HSE06 ΔSCF on r²SCAN geometries predicts that Al on Hf's site next to Sr on Hf's site in HfZrO4 in Pc (polar orthorhombic phase, Hf and Zr in alternate (001) planes, charge -3, atom: O with 1 Al at 1.82 Å, 1 Zr at 2.00 Å and 1 Sr at 2.36 Å, 1.8 Å from the defect) (remark: such values missed their lab check) has an O 1s XPS chemical shift vs. the equivalent site in the defect-free crystal of -0.90 eV and an O 1s core-level shift with respect to the site-averaged pristine bulk value of -1.14 eV.
r²SCAN on HSE06 geometries gives Ru replacing Ti in tetragonal SrTiO3 (charge 0, spin 1, about C1 symmetry, nucleus: Sr with 12 O at 2.65 to 2.87 Å, 3.39 Å from the atom with the most spin) (remark: some of the distortion may be the host's own; the isotropic part lacks core polarization) a strontium-87 Fermi-contact hyperfine coupling of -0.69 MHz and a b(⁸⁷Sr) (hyperfine convention A∥ = a + 2b) of -0.12 MHz.
DFT (PBEsol) gives the band of the O-H stretch of hydrogen-bonded OH bonded to three Al (3 modes per cell) at the reacting site before the step O-H* + SiMe3(NMe2) → O-SiMe3* + HNMe2 on hydroxylated α-Al2O3(1-102) surface with 4.1 terminal and 4.1 bridging OH groups per nm² (simulation cell of 1.2 nm²) (remark: such values missed their lab check in r2SCAN+rVV10) an intensity-weighted average harmonic wavenumber of 2380 cm⁻¹.
r2SCAN meta-GGA predicts that an O atom (bonded to 1 In and 2 Ga; 2.66 Å from the defect) at an O vacancy with one H 4.1 Å away (charge +1; as H on metal; the missing O was bonded to 3 Ga; the metals nearest to the vacant site are Ga at 2.2 Å, Ga at 2.6 Å, Ga at 2.9 Å, Ga at 3.1 Å and Ga at 3.1 Å) in amorphous oxide of In and Ga in the atomic ratio 1:5 (remark: such values missed their lab check; a learned potential made the glass) has an oxygen-17 quadrupolar coupling C_Q of -3.93 MHz and a quadrupolar asymmetry of 0.83.